We ran PBEsol ΔSCF on r²SCAN+rVV10 geometries on a surface Mo atom (bonded to H, O and 10 Mo; 1.1 Å below the adsorbate-free surface's top heavy atom) beside the adsorbed product of the step H2O → OH* + H* (H2O dissociates at a bond to H) on p(2×1)-O/Mo(110) (0.5 ML, threefold hollow) (adsorbed at an areal density of 0.89/nm²) (remark: the product may have lower forms) and found that its core-level Mo 3d5/2 binding energy (from the Fermi level, calibrated to one measured line) is 228.06 eV and its core-level Mo 3d5/2 binding-energy shift (relative to the substrate's own line) is 0.17 eV.